formula; symmetry; case; method; result
TiSi2O6; C2, monoclinic; (001) in-plane biaxial strain of -3%; DFT (PBE); "lattice parameter a 9.175 angstrom; b-axis lattice constant 4.891 angstrom; c 5.786 angstrom; theoretical density 2.559 g/cc; average distance from each atom to its closest neighbor 1.649 angstrom; shortest O–neighbor distance in the first coordination shell 1.626 angstrom"
GaAlInP3; P3m1, trigonal; P3m1 ordering, 33% unlike pairs; DFT (PBEsol); "lattice parameter a 3.957 angstrom; c 9.700 angstrom; theoretical density 3.844 g/cc; average distance from each atom to its closest neighbor 2.384 angstrom"
Ba2ZrPbO6; P4/mmm, tetragonal; uniaxial strain ε = +2% along [001]; DFT (PBEsol); "lattice parameter a 4.214 angstrom; c 8.588 angstrom; theoretical density 7.284 g/cc; average distance from each atom to its closest neighbor 2.277 angstrom; shortest Zr–neighbor distance in the first coordination shell 2.090 angstrom; longest center-to-vertex distance in the Zr coordination polyhedron 2.107 angstrom"
Ru2RhPt; P3m1, trigonal; -; DFT (PBEsol); "lattice parameter a 2.704 angstrom; c 17.46 angstrom; theoretical density 15.03 g/cc; average distance from each atom to its closest neighbor 2.644 angstrom; shortest Ru–neighbor distance in the first coordination shell 2.593 angstrom; longest center-to-vertex distance in the Ru coordination polyhedron 2.735 angstrom"
ordered Ga1.5Al0.5O3; Cm, monoclinic; uniaxial strain ε = +2% along [001]; DFT (PBEsol); "lattice parameter a 12.02 angstrom; b-axis lattice constant 3.007 angstrom; c 5.890 angstrom; theoretical density 5.357 g/cc; average distance from each atom to its closest neighbor 1.860 angstrom; shortest Ga–neighbor distance in the first coordination shell 1.838 angstrom"
Sn2VSe3Te3; P3m1, trigonal; -; PBE+D3(BJ); "lattice parameter a 3.829 angstrom; c 18.11 angstrom; theoretical density 6.557 g/cc; average distance from each atom to its closest neighbor 2.739 angstrom"
RhCu2Al6; C2/m, monoclinic; uniaxial strain ε = -2% along [100]; DFT (PBE); "lattice parameter a 8.015 angstrom; b-axis lattice constant 6.008 angstrom; c 6.599 angstrom; theoretical density 4.382 g/cc; average distance from each atom to its closest neighbor 2.504 angstrom; shortest Al–neighbor distance in the first coordination shell 2.504 angstrom"
MoSeTe; P-6m2, hexagonal; -; PBE+D3(BJ); "lattice parameter a 3.384 angstrom; c 13.21 angstrom; theoretical density 7.666 g/cc; average distance from each atom to its closest neighbor 2.625 angstrom"
In2Ga4ScAlSe12; P1, triclinic; -; DFT (PBEsol); "lattice parameter a 7.787 angstrom; b-axis lattice constant 8.464 angstrom; c 8.491 angstrom; theoretical density 5.395 g/cc; average distance from each atom to its closest neighbor 2.499 angstrom; shortest Ga–neighbor distance in the first coordination shell 2.424 angstrom"
MnFe2PdB2; Cmm2, orthorhombic; -; DFT (PBEsol); "lattice parameter a 4.312 angstrom; b-axis lattice constant 7.348 angstrom; c 7.191 angstrom; theoretical density 8.590 g/cc; average distance from each atom to its closest neighbor 2.161 angstrom; shortest Fe–neighbor distance in the first coordination shell 2.091 angstrom"
FeGeSi; Cmmm, orthorhombic; (001) in-plane biaxial strain of -2%; DFT (PBEsol); "lattice parameter a 4.699 angstrom; b-axis lattice constant 7.880 angstrom; c 8.171 angstrom; theoretical density 6.873 g/cc; average distance from each atom to its closest neighbor 2.405 angstrom; shortest Fe–neighbor distance in the first coordination shell 2.350 angstrom"
Mg2Cd2STe3; Pmm2; -; r2SCAN meta-GGA; "lattice parameter a 4.493 angstrom; b-axis lattice constant 9.002 angstrom; c 6.233 angstrom; theoretical density 4.534 g/cc; average distance from each atom to its closest neighbor 2.651 angstrom"
Cd3F2Br4; I4/mmm, tetragonal; at a pressure of 1.5 GPa; DFT (PBE); "lattice parameter a 7.947 angstrom; c 8.547 angstrom; theoretical density 4.275 g/cc; average distance from each atom to its closest neighbor 2.440 angstrom; longest center-to-vertex distance in the Cd coordination polyhedron 2.683 angstrom; (V − V0)/V0 -5.014 %"
CoNiAl2; P4/mmm, tetragonal; at a pressure of 4 GPa; DFT-LDA; "lattice parameter a 2.780 angstrom; c 5.656 angstrom; theoretical density 6.518 g/cc; average distance from each atom to its closest neighbor 2.416 angstrom; shortest Ni–neighbor distance in the first coordination shell 2.433 angstrom; longest center-to-vertex distance in the Ni coordination polyhedron 2.433 angstrom"
MnFeB2; P21/m; -0.5% biaxial strain in the (001) plane; DFT (PBEsol); "lattice parameter a 4.003 angstrom; b-axis lattice constant 2.935 angstrom; c 5.372 angstrom; theoretical density 6.968 g/cc; average distance from each atom to its closest neighbor 1.958 angstrom; shortest B–neighbor distance in the first coordination shell 1.786 angstrom"
Ba2FeNbO6; P4/mmm; +1.6% biaxial strain in the (001) plane; DFT (PBEsol); "lattice parameter a 4.058 angstrom; c 8.136 angstrom; theoretical density 6.436 g/cc; average distance from each atom to its closest neighbor 2.151 angstrom; shortest O–neighbor distance in the first coordination shell 1.949 angstrom; longest center-to-vertex distance in the O coordination polyhedron 2.119 angstrom"